compound	space group	method	shear modulus [GPa]	Young's modulus [GPa]
Sc2V3O8	C2/m	r2SCAN	76.7	203
NiFeO(PO4)	Pnma	r2SCAN	60	159
Ba4MgSi2N6	Fddd	r2SCAN	31	83
Sc4GeS2	I41/amd	r2SCAN	51.7	131